DFT results

Within r²SCAN+rVV10, the band of the antisymmetric Si-H stretch of SiH2 bonded to I and O (one mode per cell) at the reacting site after the step O-H* + SiH2I2 → O-SiH2I* + HI on α-cristobalite SiO2(101) with 4.9 single silanols per nm² (1.6 nm² cell) (remark: such values missed their lab check in r2SCAN+rVV10; the product may have lower forms) is found to have a harm. freq. of 2279 cm⁻¹, an anharmonic wavenumber estimated from a Morse potential of 2201 cm⁻¹ and a ν̃_harm with H replaced by ²H of 1650 cm⁻¹. The band of the twist of BH2 bonded to two Si (mixed with the wag of H bonded to B and Si; one mode per cell) at the reacting site after the step B2H6(g) → BH3* + BH3(g) (at the two atoms of one dimer (bare Si and bare Si)) on otherwise H-passivated Si(001)-(2×1) surface (2.4 nm² cell) was studied in r²SCAN+rVV10 (remark: the product may have lower forms), where its harm. freq. equals 936 cm⁻¹ and its ν̃_harm with H replaced by ²H equals 672 cm⁻¹.